IGZO (P2/m), V$_{\mathrm{In}}$–Hf$_{\mathrm{In}}$ complex, Ga and Zn ordered in rows, charge -1, spin 1/2, on the In site with 6 O at a mean 2.19 Å and the In site with 6 O at a mean 2.19 Å, about C1 symmetry, nucleus: Zn with 5 O at 1.97 to 2.20 Å, 2.02 Å from the atom with the most spin by r²SCAN on HSE06 geometries → C$_Q$(⁶⁷Zn) -11.0 MHz, integrated spin magnetization in the atom's Voronoi volume 0.024 electrons
gas-phase ligand exchange MoH2Cp2 + AlI3 → MoHCp2I + AlHI2 by ωB97M-V//ωB97X-D3(BJ) (remark: not checked against measurements; the saddle lies below the separated products) → ΔH‡(298 K) relative to separated reactants on the singlet surface 17.4 kJ/mol
the reaction CHNH* → HCN* + H* on Si-terminated C54-TiSi2(111) by r²SCAN+rVV10//rev-vdW-DF2 (remark: the same calculation in rev-vdW-DF2 missed its lab check) → intrinsic activation energy of the surface step, from the adsorbed reactant 1.29 eV
gaseous Nb(OMe), name: methoxoniobium by B2GP-PLYP-D3(BJ)//ωB97X-D3(BJ) (remark: not checked against measurements) → vertical ionisation energy (VIE) 6.47 eV, AIE 5.97 eV, vertical EA 0.57 eV, electron affinity (adiabatic) 0.61 eV, vertical detachment energy (VDE) of the anion 0.63 eV
non-crystalline In–Ga–Zn oxide with [In]:[Ga]:[Zn] = 2:1:2, 28 Zn atoms, defect-free, quenched sample 3 by LAK on r²SCAN geometries (remark: such values missed their lab check; a learned potential made the glass) → average absolute nuclear quadrupole coupling constant C_Q of ⁶⁷Zn across all sites 19.8 MHz, magnitude of the ⁶⁷Zn quadrupole coupling constant C_Q averaged over the 19 atoms with 4 O nearest neighbors 20.6 MHz, magnitude of the ⁶⁷Zn quadrupole coupling constant C_Q averaged over the 8 atoms with 5 O nearest neighbors 18.7 MHz
non-crystalline In–Ga–Zn oxide with [In]:[Ga]:[Zn] = 1:1:2, O atom (of a hydroxyl; neighbours Zn at 2.03 Å (which has 4 O), Zn at 2.07 Å (4 O), In at 2.27 Å (6 O); H at 0.988 Å; 0.99 Å from the defect) at interstitial H (charge +1; as a hydroxyl; nearest metals Zn at 2.2 Å, Zn at 2.5 Å, Zn at 2.5 Å, In at 2.7 Å and Zn at 3.1 Å), 1 eV broadening, energy scale calibrated to ZnO's measured peak by LAK with a full core hole on r²SCAN geometries (remark: such values missed their lab check; a learned potential made the glass) → photon energy at which the O K-edge absorption cross section first reaches 0.25 Mb 534.02 eV, intensity-weighted mean energy of the O K-edge absorption (528–548 eV) 539.08 eV, E$_{peak}$ of the O K-edge absorption (single peak) 536.1 eV
gaseous Ru(acac)2, name: bis(acetylacetonato)ruthenium by ωB97M-V//ωB97X-D3(BJ) → ground state multiplicity M 3
bare Mo(110) slab, reaction [S]* + Mo(CO)6 → [S]Mo(CO)5* + CO at a full inhibitor layer of benzenethiol (bound by PhSH → C6H5* + S* + ½ H2; 2.0 per nm²), 1.54 nm² cell, gas at 10 Pa by transition-state theory on optB88-vdW//r²SCAN+rVV10 (remark: not checked against measurements; an unconfirmed saddle; with estimated vibrations) → Arrhenius activation energy of the reaction from the adsorbed state at 250 °C 0.50 eV, log10 of the rate constant from the adsorbed state in s⁻¹ at 250 °C 4.2, log10(k$_{rev}$/s⁻¹) at 250 °C -0.1, log10 of the reaction probability per impingement at T = 250 °C -7.7
ruthenium aluminide (Pm$\bar{3}$m), gold diffusion via vacancies, on Ru's site, paired with a vacancy of Ru by r2SCAN meta-GGA (remark: not checked against measurements) → solute–vacancy binding energy (positive = attractive) 0.21 eV
diamond cubic silicon (Fd$\bar{3}$m), N$_{\mathrm{i}}$–Sb$_{\mathrm{Si}}$ complex, charge 0, Cs symmetry, local vibrational mode: the 2nd highest of 3 by r2SCAN meta-GGA → harmonic ¹⁴N → ¹⁵N isotope shift for the defect N atom -13.1 1/cm, change in harmonic wavenumber when one silicon-28 atom 1.74 Å from the defect's nitrogen is replaced by silicon-30 -5.7 1/cm
gas-phase dissociative ionization e⁻ + TiH(NHMe)3 → TiH(NHMe)2 + NHMe⁺ (rearranged) + 2 e⁻ by B2GP-PLYP-D3(BJ)//ωB97X-D3(BJ) (remark: not checked against measurements) → thermochemical threshold E$_{th}$(0 K) 9.75 eV
amorphous indium-zinc oxide (2:1 In:Zn), Zn atom (bonded to 4 O; 3.68 Å from the defect) at an O vacancy holding one H (charge +1; as H on metal; the missing O was bonded to 3 In; nearest metals In at 1.8 Å, In at 2.1 Å, In at 3.5 Å, In at 3.6 Å and In at 3.6 Å) by r2SCAN meta-GGA (remark: not checked against measurements; a learned potential made the glass; includes a lasting rearrangement of the glass; without the cell's charged background, about 0.2 eV higher per unit of positive charge; with the core hole its sign may differ) → initial-state Zn 1s core-level binding energy shift relative to the Zn average in the defect-free film 0.29 eV, ΔE$_B$(Zn 1s, initial state) with respect to the same site in the defect-free cell 0.19 eV